First-principles data

At the r²SCAN on r²SCAN+rVV10 geometries level, a surface Si atom (bonded to 2 H and 2 Si; 0.1 Å above the adsorbate-free surface's top heavy atom) beside reacted F2 (split into 2 × F (on Si)) on hydrogen-passivated Si(100)-2×1 surface with a single H on every dimer atom (adsorption density 0.85 nm⁻²) (remark: other products may be lower) shows a ground-state QTAIM charge of Si of 1.30 e and an atoms-in-molecules (AIM) charge on Si with the core vacancy present and its charge counted of 0.03 e.

At the DFT-r2SCAN level, the Hf-O pair (Hf_Si–O_i) in quartz (SiO2) (space group #154) (in the q = 0 charge state) shows a net atomic charge from Bader analysis for one Si atom 2.9 Å from the center of the defect of 3.22 e, a net atomic charge from Bader analysis for one O atom 3.0 Å from the center of the defect of -1.61 e, a net atomic charge from Bader analysis for one O atom 3.4 Å from the center of the defect of -1.61 e, a net atomic charge from Bader analysis for one O atom 3.7 Å from the center of the defect of -1.61 e, a net atomic charge from Bader analysis for one Si atom 3.9 Å from the center of the defect of 3.23 e and a net atomic charge from Bader analysis for one Si atom 4.0 Å from the center of the defect of 3.22 e.